{"formula": "CsK2Ni2F9", "sg": "P63/mmc, hexagonal", "xc": "PBE+U", "lattice constant a [Å]": 6.110, "lattice constant c [Å]": 14.49}
{"formula": "TiWO5", "sg": "Amm2", "case": "-1.5% biaxial strain in the (100) plane", "xc": "PBE", "lattice constant a [Å]": 3.794, "lattice constant b [Å]": 3.768, "lattice constant c [Å]": 12.65, "density [g/cm³]": 5.724, "mean distance to the nearest neighbour [Å]": 1.884, "shortest distance from W to its first shell of neighbours [Å]": 1.809}